Calculated properties

## B-doped 3C-SiC (F-43m) with 6.25% of the C sites substituted (3.0×10²¹ cm⁻³), periodic array of neutral dopants, at the undoped r2SCAN lattice, no spin-orbit coupling
HSE06 on r2SCAN geometries results
remark: not checked against measurements
M_rms·V_cell for dopant scattering of holes (q = 1.02 Å⁻¹, states 0.17 eV from Ev): 120 eV Å³

## a single Co adatom on Si(111), with one H on each top Si atom
DFT (PBEsol) results
remark: the same calculation in r2SCAN+rVV10 missed its lab check on metal adatoms; the adatom is metastable, as it's lower once it enters or rearranges the surface; it lies within the top layers, so is no ordinary adatom
adsorption energy relative to the free atom (negative = bound): -4.463 eV

## AlHF₂(ads) on IrAl(110) with Al/Ir termination
detailed balance with unit sticking on r2SCAN+rVV10//rev-vdW-DF2 results
remark: the same calculation in rev-vdW-DF2 missed its lab check on binding energies; a bond is so stretched that an adsorbate may be little more than its pieces
base-10 logarithm of the desorption rate constant in s⁻¹ at 200 °C: -19.7
base-10 logarithm of the desorption rate constant in s⁻¹ at 300 °C: -13.3
base-10 logarithm of the desorption rate constant in s⁻¹ at 400 °C: -8.9

## Mo((CH3)3CN)2(N(CH3)2)2 adsorbed on Mo(110) precovered with 2.3 (CH3)3CN per nm², 1.75 nm² cell
rev-vdW-DF2 results
remark: this method missed its lab check on clean surfaces
E_ads (negative if bound): -1.62 eV
change in adsorbate binding energy from the clean surface (positive = weakened, negative = strengthened): 3.06 eV

## OSG (SiCOH) with one methyl group per three Si atoms (modeled as Si₃₀C₁₀O₅₅H₃₀), reaction Si-O + H2 → Si-H + H-O of one molecule with one Si-O bond, at one 1.61 Å bond picked as typical, with the attacked Si bonded to 4 O, and the leaving O to 2 Si at an angle of 132° to the bond, at the transition state
r2SCAN+rVV10 results
remark: the glass is a bond-switching model
imaginary frequency ν‡ with the rest of the glass network frozen: 920 cm-1
Si(attacked)–O(leaving) distance: 1.83 Å
Si–H distance (attacked atom to the molecule's attacking atom): 1.63 Å
distance between the attacking H of the molecule and the transferred H: 1.20 Å
internuclear distance r from the migrating H to the leaving-group O: 1.10 Å

## AlN (P6₃mc), ordered alloy with Ca on 1 of 8 Al sites, wurtzite structure, neutral Al7CaN8 cell of symmetry Cm, in shear on (10-10) along [-12-10], other stresses relaxed
DFT (PBEsol) results
remark: the structure may change to another form before the highest stress; the cell distorts with no load, and only one orientation of that was followed
Cauchy shear stress τ under 21.9% shear deformation: 9.99 GPa
Cauchy shear stress τ under 22.8% shear deformation: 9.36 GPa
Cauchy shear stress τ under 24.5% shear deformation: 2.22 GPa

## Hf₀.₅Zr₀.₅O₂ in the orthorhombic Pbcn structure with 6.25% In and 6.25% Ta substitution on the cation sublattice, stress-free, one quasi-random Hf14Zr14In2Ta2O64 cell
r2SCAN+rVV10 results
remark: not checked against measurements
ΔE relative to the polar Pca2_1 phase: 66.9 meV per formula unit

## a-InGaZnO (In:Ga:Zn = 1:3:6), O atom (bonded to 1 Ga and 3 Zn; 3.75 Å from the defect) at interstitial H (charge -1; as H on metal; nearest metals Zn at 1.6 Å, Zn at 1.7 Å, Ga at 2.3 Å, Zn at 2.9 Å and Zn at 3.0 Å)
HSE06 on r2SCAN geometries results
remark: such values missed their lab check; a learned potential made the glass; usually not the lowest form at this charge
electric quadrupole coupling constant C_Q of the O-17 nucleus: 3.58 MHz

## GaAs (F4̄3m), ordered alloy with C on 1 of 8 Ga sites, neutral Ga7CAs8 cell of symmetry F-43m, in tension along [111], other stresses relaxed
r2SCAN meta-GGA results
remark: run without spin, though a magnetic state lies lower at the highest stress
strain energy at 1% tensile strain: 0.8 meV/atom
strain energy at 2.5% tensile strain: 5.0 meV/atom
strain energy at 5% tensile strain: 18.7 meV/atom
strain energy at 6.2% tensile strain: 27.8 meV/atom
strain energy at 7.5% tensile strain: 38.1 meV/atom
strain energy at 10% tensile strain: 61.3 meV/atom

## Ca-Si co-doped wurtzite AlN with 8.33% Ca and 8.33% Si on the cation sites, stress-free, one quasi-random Al40Ca4Si4N48 cell, lowest unconstrained path found for polarization reversal in 48 formula units
DFT (PBEsol) results
remark: not checked against measurements
energy barrier for polarization reversal: 76.1 meV per formula unit

## ZnS (F4̄3m), coherent twin boundary on (111), a rotation twin, under 2% compressive biaxial strain in the plane
PBEsol on r2SCAN geometries results
remark: not checked against measurements
fault energy per unit area: 2.7 mJ/m²

## clean TiN(100), reaction SiH2I2 → SiH2I* + I* at a full inhibitor layer of aniline (bound by aniline → C6H6N* + ½ H2; 4.5 per nm²), 1.78 nm² cell, gas at 10 Pa
transition-state theory on optB88-vdW//r2SCAN+rVV10 results
remark: not checked against measurements; from a constrained structure, not a true saddle; the top may be a constrained point on the way into the layer; with estimated vibrations
Ea(from adsorbed state, 400 °C) in the Arrhenius rate law: 1.19 eV
log10(k/s⁻¹) from the adsorbed state at 400 °C: 4.5
base-10 logarithm of the reverse rate coefficient in s⁻¹ at 400 °C: 10.0
log₁₀ of the forward reaction rate per surface site (s⁻¹) at 400 °C, back reaction ignored: -5.9

## cubic BN, O dopant on a N site, charge 0, spin 1/2, about Td symmetry, nucleus: N with 4 B at 1.56 to 1.57 Å, 2.98 Å from the atom with the most spin, mean of 6 alike
PBEsol on HSE06 geometries results
remark: this charge is never the stable one; may not be the lowest state of this charge; not fully relaxed; the cell is far too small for this state
¹⁴N isotropic hyperfine coupling constant: 14.3 MHz
dipolar hyperfine coupling T of ¹⁴N (A∥ = A_iso + 2T): -0.02 MHz
CQ(¹⁴N): -0.03 MHz
local spin population from Voronoi analysis: 0.004 electrons

## bixbyite-type In₂O₃(111) prehydroxylated with 3.4 OH/nm² in bridge sites, after uptake of 4.5 HCl/nm², removal of one surface atom as H2O(g), 1.78 nm² cell
r2SCAN+rVV10 results
remark: not checked against measurements; a rebuilt layer, which a real surface needn't reach; an upper bound
lowest removal energy found among the sites, with any ligands supplied by the surface: 0.86 eV

## interstitial H near the interface of SiO2 on the polar faces of 4H-SiC, 4.7 Å into the 4H-SiC from interface 2, the C face, (000-1), of 4H-SiC against SiO2, bonded to 1 C + 1 Si at charge +1, bonded to 3 Si at charge -1
r2SCAN meta-GGA results
remark: one site in one model; the same calculation in HSE06 missed its lab check
ε(+1/-1) − E_VBM, 4H-SiC: 1.38 eV

## bare RuAl(110), F atom (bonded to Al and Ru of the surface) of reacted HF (split into F (on Al and Ru) and H (on Ru)), coverage 1.00 per nm²
RPBE ΔSCF on r2SCAN+rVV10 geometries results
remark: not checked against measurements; other products may be lower
BE(F 1s) + Φ(adsorbate-free surface) − BE(F 1s, F bonded to H in HF gas): -5.54 eV

## gas-phase ion-pair formation e⁻ + Co(allyl)(CO) → Co(CO)⁺ + allyl⁻ + e⁻
CCSD(T)//ωB97X-D3(BJ) results
remark: not checked against measurements
0 K thermochemical threshold energy: 9.32 eV

## otherwise clean silicon (001) surface with 2×1 periodicity and a single germanium atom immediately below the reaction site, reaction Cl* + H* → HCl(g) (recombinative desorption) at neighbouring atoms of two dimers in one row (Si-Cl and Si-H), 2.36 nm² cell
HSE06-D3(BJ)//r2SCAN+rVV10 results
remark: r2SCAN+rVV10 missed its lab check on barriers; no saddle was found
barrier height: 2.68 eV

## monoclinic HfO₂ (P2₁/c), interstitial Co atom, charge +1, spin 1, about Ci symmetry, nucleus: Co with 4 O at 2.00 to 2.04 Å and 2 Hf at 2.48 Å, part of the defect and with the most spin
PBEsol on HSE06 geometries results
local spin population from Voronoi analysis: 1.808 electrons

## aqueous conversion of [Hf(C2H5O7P2)(OH)(H2O)3] (pentagonal bipyramidal, singlet, ligand bound by 3 phosphoryl O, protonated at alcohol O and phosphoryl O) to [Hf(C2H5O7P2)(OH)(H2O)4] (dodecahedral, singlet, ligand bound by 3 phosphoryl O, protonated at alcohol O and phosphoryl O), balanced by liquid water; ligand, in any protonation state: 1-hydroxyethane-1,1-diphosphonate
PBE0-D3(BJ)/SMD//B3LYP-D4 with no outer waters results
remark: not checked against measurements
standard Gibbs free energy change at 25 °C: 11.1 kJ mol⁻¹

## non-crystalline Si₃N₄ with 4.3 surface NH₂ and 4.3 surface NH per square nanometer, reaction N-H* + HfI4 → N-HfI3* + HI at a full inhibitor layer of butanal (bound by butanal → C4H8O*; 0.9 per nm²), 1.16 nm² cell, gas at 10 Pa
transition-state theory on HSE06-D3(BJ)//r2SCAN+rVV10 results
remark: not checked against measurements; its edge-sharing tetrahedra may be unusually reactive; one patch of a glass that a learned potential made; other bonds change too; the slab has a lower form; with estimated vibrations
common logarithm of the net per-site reaction rate in s⁻¹ at 150 °C, competition from other reactions ignored: 4.0
common logarithm of the net per-site reaction rate in s⁻¹ at 250 °C, competition from other reactions ignored: 3.9
common logarithm of the net per-site reaction rate in s⁻¹ at 350 °C, competition from other reactions ignored: 3.9

## a-InGaZnO₄ model prepared by cooling at 270 K/ps, Ga atom (bonded to 4 O; 3.90 Å from the defect) at an O vacancy (charge 0; the missing O was bonded to 2 In and 1 Ga; nearest metals In at 1.7 Å, In at 1.8 Å, Ga at 2.4 Å, Ga at 3.5 Å and In at 3.7 Å)
r2SCAN meta-GGA results
remark: not checked against measurements; a learned potential made the glass; includes a lasting rearrangement of the glass; with the core hole its sign may differ
ΔEB(Ga 1s, initial state) with respect to the pristine-film Ga average: 0.36 eV
initial-state gallium 1s core-electron binding energy minus that of the same atom without the defect: 0.44 eV

## amorphous gallium zinc oxide with an atomic Ga:Zn ratio of 2:1, O atom (bonded to 4 Ga; to 3 Ga without the defect; 2.56 Å from the defect) at interstitial H (charge -1; as a hydroxyl; nearest metals Ga at 2.5 Å, Ga at 2.5 Å, Zn at 2.9 Å, Ga at 3.0 Å and Ga at 3.2 Å)
r2SCAN meta-GGA results
remark: not checked against measurements; a learned potential made the glass; metals trap two of the electrons, and in HSE06 such forms are almost never as stable as charge +1; includes a lasting rearrangement of the glass; without the cell's charged background, about 0.2 eV higher per unit of positive charge; with the core hole its sign may differ
ΔEB(O 1s, initial state) with respect to the pristine-film O average: 0.22 eV
initial-state oxygen 1s core-electron binding energy minus that of the same atom without the defect: -0.22 eV

## short-circuited Rh(111)/Hf₀.₅Zr₀.₅O₂(111)/Rh(111) capacitor with the film in the ferroelectric Pca2_1 phase, 6 cation planes thick, ordered alloy, fcc Rh strained to fit the film, abrupt single-domain model, polarization counted from cubic fluorite, polarized from bottom to top, with one O vacancy just under cation plane 2 from the bottom (by its place in the cubic fluorite), on a site that is threefold in the bulk, one per 45 Å², neutral cell, planes counted from the interface that the polarization points away from
r2SCAN+rVV10 results
remark: not checked against measurements; the defect is spread over several sites
out-of-plane polar cation–anion displacement δz in cation plane 1: -0.21 Å
out-of-plane polar cation–anion displacement δz in cation plane 2: 0.15 Å
out-of-plane polar cation–anion displacement δz in cation plane 3: 0.16 Å
out-of-plane polar cation–anion displacement δz in cation plane 4: 0.19 Å
out-of-plane polar cation–anion displacement δz in cation plane 5: 0.18 Å
out-of-plane polar cation–anion displacement δz in cation plane 6: 0.24 Å